the aqueous-phase ligand exchange [Ru(H₂O)₆]²⁺ + C₃H₃N₂⁻ → [Ru(C₃H₄N₂)(OH)(H₂O)₄]⁺ + H₂O (ligand, in any protonation state: pyrazole) was studied in ωB97M-V/SMD//B3LYP-D4 with no outer waters (remark: this method missed its lab check; the method's mean absolute error on like measurements is 8.1 log units), where its log₁₀ K_bind (25 °C) equals 17.9 and its standard reaction Gibbs energy at 25 °C equals -102.4 kJ mol⁻¹.
Within ωB97M-V/C-PCM//B3LYP-D4 with no outer waters, the formation of [Ba(C₅H₇O₂)(H₂O)₇]⁺ from [Ba(H₂O)₉]²⁺ and C₅H₇O₂⁻ with release of 2 H₂O in aqueous solution (ligand, in any protonation state: acetylacetonate) (remark: the same calculation in ωB97M-V/SMD missed its lab check) is found to have a log₁₀ K_bind (25 °C) of 8.2.
the displacement of 2 H₂O from [Pd(H₂O)₄]²⁺(aq) by C₃H₂O₄²⁻(aq) to form [Pd(C₃H₂O₄)(H₂O)₂](aq) (ligand, in any protonation state: malonate) was studied in PBE0-D3(BJ)/SMD//B3LYP-D4 with 12 explicit outer waters (remark: the same calculation in ωB97M-V/SMD missed its lab check; the method's mean absolute error on like measurements is 2.2 log units; a structure keeps a stray imaginary mode), where its log₁₀ K_bind (25 °C) equals 10.7.
Within LC-ωPBE-D3(BJ)/SMD//B3LYP-D4 with no outer waters, the displacement of 3 H₂O from [Sr(H₂O)₉]²⁺(aq) by C₆H₄O₂²⁻(aq) to form [Sr(C₆H₄O₂)(H₂O)₆](aq) (ligand, in any protonation state: catecholate) (remark: the same calculation in ωB97M-V/SMD missed its lab check; the method's mean absolute error on like measurements is 8.8 log units) is found to have a log₁₀ K_bind (25 °C) of 14.2.
the aqueous equilibrium [Ru(H2O)6]³⁺ + C2F3O2⁻ ⇌ [Ru(C2F3O2)(H2O)5]²⁺ + H2O (ligand, in any protonation state: trifluoroacetate) was studied in PBE0-D3(BJ)/SMD//B3LYP-D4 with 12 explicit outer waters (remark: the same calculation in ωB97M-V/SMD missed its lab check; the method's mean absolute error on like measurements is 2.2 log units), where its log₁₀ K_bind (25 °C) equals 3.7.
the aqueous equilibrium [Fe(CN)2(H2O)4] + CN⁻ ⇌ [Fe(CN)3(H2O)3]⁻ + H2O (ligand, in any protonation state: cyanide) was studied in ωB97M-V/SMD//B3LYP-D4 with no outer waters (remark: this method missed its lab check; the method's mean absolute error on like measurements is 8.1 log units; a species may have a lower form), where its log₁₀ K_bind (25 °C) equals 5.7 and its standard reaction Gibbs energy at 25 °C equals -32.3 kJ mol⁻¹.
the aqueous equilibrium [CeF3(H2O)5]⁺ + F⁻ ⇌ [CeF4(H2O)4] + H2O was studied in ωB97M-V/SMD//B3LYP-D4 with no outer waters (remark: this method missed its lab check; the method's mean absolute error on like measurements is 8.1 log units), where its log₁₀ K_bind (25 °C) equals 18.2 and its standard reaction Gibbs energy at 25 °C equals -103.8 kJ mol⁻¹.
the formation of [CoF₄(H₂O)₂]⁻ from [CoF₃(H₂O)₃] and F⁻ in water with release of H₂O was studied in PBE0-D3(BJ)/SMD//B3LYP-D4 with no outer waters (remark: the same calculation in ωB97M-V/SMD missed its lab check; the method's mean absolute error on like measurements is 8.8 log units), where its log₁₀ K_bind (25 °C) equals 12.5.
[In(H₂O)₆]³⁺(aq) + NCS⁻(aq) ⇌ [In(NCS)(H₂O)₅]²⁺(aq) + H₂O (ligand, in any protonation state: thiocyanate) was studied in PBE0-D3(BJ)/SMD//B3LYP-D4 with 12 explicit outer waters (remark: the same calculation in ωB97M-V/SMD missed its lab check; the method's mean absolute error on like measurements is 2.2 log units), where its log₁₀ K_bind (25 °C) equals 3.7.
Within ωB97M-V/SMD//B3LYP-D4 with 12 explicit outer waters, [Hg(H₂O)₆]²⁺ + SO₄²⁻ = [Hg(SO₄)(H₂O)₅] + H₂O (aqueous) (ligand, in any protonation state: sulfate) (remark: this method missed its lab check; the method's mean absolute error on like measurements is 1.8 log units) is found to have a log₁₀ K_bind (25 °C) of 2.3 and a standard reaction Gibbs energy at 25 °C of -12.9 kJ mol⁻¹.
Within PBE0-D3(BJ)/SMD//B3LYP-D4 with 12 explicit outer waters, the complexation equilibrium [Cu(C₂O₄)(H₂O)₄](aq) + C₂O₄²⁻(aq) ⇌ [Cu(C₂O₄)₂(H₂O)]²⁻(aq) + 3 H₂O (ligand, in any protonation state: oxalate) (remark: the same calculation in ωB97M-V/SMD missed its lab check; the method's mean absolute error on like measurements is 2.2 log units) is found to have a log₁₀ K_bind (25 °C) of 5.8.
the aqueous equilibrium [Ni(H2O)6]²⁺ + CH5N ⇌ [Ni(CH5N)(H2O)5]²⁺ + H2O (ligand, in any protonation state: methylamine) was studied in PBE0-D3(BJ)/SMD//B3LYP-D4 with no outer waters (remark: the same calculation in ωB97M-V/SMD missed its lab check; the method's mean absolute error on like measurements is 8.8 log units), where its log₁₀ K_bind (25 °C) equals 5.6.